Compound; Space group; Method; Result
YZr3N4; Cmmm; r2SCAN meta-GGA; "elastic constant (C11) 440 GPa; elastic constant (C12) 110 GPa; elastic constant (C13) 167 GPa; elastic constant (C22) 499 GPa; elastic constant (C23) 108 GPa; elastic constant (C33) 439 GPa"
SrCaZnIn; F-43m; r2SCAN meta-GGA; "permittivity at 633 nm (ε1) -4.3; permittivity at 633 nm (ε2) 12"